Calculations on Mg2NbIr5B2 (P4/mbm, no. 127) with r²SCAN yield a formation energy from the elements of -0.54 eV/atom.
With r²SCAN+rVV10, we obtain for Cs4PbS3 (P2_1, no. 4) a formation energy from the elements of -1.18 eV/atom.
Calculations on BiInS2 (R3m, no. 160) with r²SCAN+rVV10 yield a formation energy from the elements of -0.40 eV/atom.
Calculations on Pd2CrSe6 (C2/m, no. 12) with r²SCAN+rVV10 yield a formation energy from the elements of -0.40 eV/atom.